{"compound": "gaseous ReCl4", "system": "name: rhenium tetrachloride", "method": "binary-encounter-Bethe (BEB) theory on G0W0 levels//ωB97X-D3(BJ)", "remark": "not checked against measurements", "total electron impact ionisation cross-section at 70 eV [Å²]": 18.9, "total electron impact ionisation cross-section at 100 eV [Å²]": 18.1, "total electron impact ionisation cross-section at 200 eV [Å²]": 14.0, "total electron impact ionisation cross-section at 500 eV [Å²]": 8.08, "total electron impact ionisation cross-section at 1000 eV [Å²]": 4.86}
{"compound": "gaseous RuH(PF3)4", "system": "name: hydridotetrakis(trifluorophosphine)ruthenium", "method": "binary-encounter-Bethe (BEB) theory on G0W0 levels//ωB97X-D3(BJ)", "remark": "not checked against measurements", "total electron impact ionisation cross-section at 70 eV [Å²]": 27.6, "total electron impact ionisation cross-section at 100 eV [Å²]": 29.1, "total electron impact ionisation cross-section at 200 eV [Å²]": 26.0, "total electron impact ionisation cross-section at 500 eV [Å²]": 16.9, "total electron impact ionisation cross-section at 1000 eV [Å²]": 10.7}
{"compound": "gaseous AgI", "system": "name: silver monoiodide", "method": "binary-encounter-Bethe (BEB) theory on G0W0 levels//ωB97X-D3(BJ)", "remark": "not checked against measurements", "total electron impact ionisation cross-section at 70 eV [Å²]": 11.7, "total electron impact ionisation cross-section at 100 eV [Å²]": 11.0, "total electron impact ionisation cross-section at 200 eV [Å²]": 8.56, "total electron impact ionisation cross-section at 500 eV [Å²]": 5.03, "total electron impact ionisation cross-section at 1000 eV [Å²]": 3.06}
{"compound": "gaseous SnCl3(OPh)", "system": "name: trichloro(phenoxo)tin", "method": "binary-encounter-Bethe (BEB) theory on G0W0 levels//ωB97X-D3(BJ)", "remark": "not checked against measurements", "total electron impact ionisation cross-section at 70 eV [Å²]": 28.2, "total electron impact ionisation cross-section at 100 eV [Å²]": 27.3, "total electron impact ionisation cross-section at 200 eV [Å²]": 21.4, "total electron impact ionisation cross-section at 500 eV [Å²]": 12.4, "total electron impact ionisation cross-section at 1000 eV [Å²]": 7.49}
{"compound": "gaseous Pt(OAc)2", "system": "name: bis(acetato)platinum", "method": "binary-encounter-Bethe (BEB) theory on G0W0 levels//ωB97X-D3(BJ)", "remark": "not checked against measurements", "total electron impact ionisation cross-section at 70 eV [Å²]": 22.5, "total electron impact ionisation cross-section at 100 eV [Å²]": 22.5, "total electron impact ionisation cross-section at 200 eV [Å²]": 18.7, "total electron impact ionisation cross-section at 500 eV [Å²]": 11.5, "total electron impact ionisation cross-section at 1000 eV [Å²]": 7.06}
{"compound": "gaseous PtMe", "system": "name: methylplatinum", "method": "binary-encounter-Bethe (BEB) theory on G0W0 levels//ωB97X-D3(BJ)", "remark": "not checked against measurements", "total electron impact ionisation cross-section at 70 eV [Å²]": 11.9, "total electron impact ionisation cross-section at 100 eV [Å²]": 11.4, "total electron impact ionisation cross-section at 200 eV [Å²]": 8.99, "total electron impact ionisation cross-section at 500 eV [Å²]": 5.29, "total electron impact ionisation cross-section at 1000 eV [Å²]": 3.21}
{"compound": "gaseous Fe(C2H4)(CO)4", "system": "name: tetracarbonyl(ethylene)iron", "method": "binary-encounter-Bethe (BEB) theory on G0W0 levels//ωB97X-D3(BJ)", "remark": "not checked against measurements", "total electron impact ionisation cross-section at 70 eV [Å²]": 20.9, "total electron impact ionisation cross-section at 100 eV [Å²]": 21.4, "total electron impact ionisation cross-section at 200 eV [Å²]": 18.4, "total electron impact ionisation cross-section at 500 eV [Å²]": 11.6, "total electron impact ionisation cross-section at 1000 eV [Å²]": 7.24}
{"compound": "gaseous GaMe3(NMe3)", "system": "name: trimethyl(trimethylamine)gallium", "method": "binary-encounter-Bethe (BEB) theory on G0W0 levels//ωB97X-D3(BJ)", "remark": "not checked against measurements", "total electron impact ionisation cross-section at 70 eV [Å²]": 24.7, "total electron impact ionisation cross-section at 100 eV [Å²]": 24.0, "total electron impact ionisation cross-section at 200 eV [Å²]": 19.2, "total electron impact ionisation cross-section at 500 eV [Å²]": 11.5, "total electron impact ionisation cross-section at 1000 eV [Å²]": 7.06}